DFT results

[HSE06] Ba6 Nb4 O18 Zr1 [No. 166]: atomic volume = 14.4 Å3/atom
[r2SCAN] Mn3Co4Ge [I4/mmm]: current spin polarization P (majority minus minority) = 98 %, smallest unscreened plasma frequency for any polarisation direction = 2.74 eV, largest principal plasma frequency = 2.95 eV, product of bulk resistivity and electron mean free path = 16.9 10⁻¹⁶ Ω m², resistivity × electron MFP, best axis = 16.7 10⁻¹⁶ Ω m², ρλ along the worst axis = 17.4 10⁻¹⁶ Ω m²
[r2SCAN] Mo8Zn55S [Fm-3m], no spin: atomic volume = 14.4 Å3/atom
[r2SCANh] Hf7 N16 Sr8 Ti1 [No. 12]: calculated Eg = 1.10 eV
[r2SCAN+U] Lu16Cu15NiO48 [P-1]: E_f = -2.27 eV atom⁻¹
[derived from HSE06, and from the study of self-trapping (r2SCAN+rVV10, with the carrier's self-interaction removed), with any spin-orbit correction] potassium calcium carbonate fluoride [No. 187]: calculated band gap (including any spin-orbit correction) minus the self-trapped hole level depth = 4.09 eV
[r2SCAN+rVV10] Al4SbAs3 [P-43m]: total magnetic moment per atom = 0.00 μ_B/atom
[r2SCAN] Al13 Ir4 [No. 12], (110) surface (remark: perhaps lowered by a distortion): γ_surf = 1.35 J m⁻²
[r2SCAN] Al6 B1 C18 Ti24 [No. 189], NM calculation: atomic volume = 11.8 Å3/atom
[r2SCAN, at 300 K with vibrations] In1 Sn1 Zr1 [No. 63]: r2SCAN volume at 300 K including vibrational effects = 22.99 Å3/atom
[r2SCAN] Mg3 Te4 Zn1 [No. 121]: r2SCAN electronic dielectric constant = 5.55
[r2SCAN] Ni13 Zn3 [No. 139], (103) surface: γ_surf = 2.11 J m⁻²
[r2SCAN] Zn2Sn2As3P [C2], (20-1) surface (remark: may be polar): γ_surf = 0.85 J m⁻²
[r2SCAN+rVV10] Hg2CdSe3 [Cc] (remark: 98% if the elements aren't told apart): area fraction of the dominant facet family in the Wulff shape = 32 %
[r2SCAN] In1 Pd1 Zn1 [No. 63], (010) surface: γ_surf = 1.08 J m⁻²
[PBEsol] V4As3 [C2/m]: bulk modulus B = 170 GPa
[r2SCAN+rVV10] GdBN2 [R-3c]: energy separation to the next conduction band at the CBM = 0.21 eV, minimum VB1–VB2 splitting over states near the VBM = 0.00 eV, hole effective mass in the lightest direction = 1.23 m0, largest principal effective mass of holes = 2.28 m0, splitting between the spin-up and spin-down valence band maxima = 0.07 eV, energy separation between the highest and second-highest valence bands at the VBM k-point = 0.14 eV
[PBEsol+U+V] Fe3 Mn1 O5 [No. 63], element: Mn: average linear-response Hubbard U = 6.32 eV, linear-response inter-site V averaged over the ligands = 0.74 eV, d-orbital contribution to the valence band maximum from PBEsol+U+V = 27 %
[HSE06] O7 Pr3 U1 [No. 63] (remark: 4f moments left out; the magnetic order is undecided): total magnetic moment per atom = 0.09 μ_B/atom
[r2SCAN] molybdenum triboride [No. 166], dilute limit of Mg doping: enthalpy of solution of Mg = 0.84 eV, Mg dissolution enthalpy under solute-saturated conditions = 2.19 eV, lattice volume change per dissolved magnesium atom = 3.0 Å^3
[r2SCAN] Ir3 Si4 [No. 62], (101) surface: work function φ = 4.58 eV
[r2SCAN] V9 Zn1 [No. 65]: bulk modulus B = 154 GPa
[r2SCAN] N2 Pr1 Th1 [No. 123]: rigidity modulus = 95 GPa, Young's modulus E = 239 GPa
[HSE06] Fe1 O11 V3 Zn2 [No. 2]: atomic volume = 12.2 Å3/atom